Within RPBE//r2SCAN+rVV10, the reaction AlEt3 → AlEt2* + Et* (AlEt3 = triethylaluminium) on clean Mo(110) surface (surface cell area 1.12 nm²) (remark: not checked against measurements) is found to have a ΔE$_{r}$ for forming the adsorbed products from the non-interacting reactants of -1.02 eV.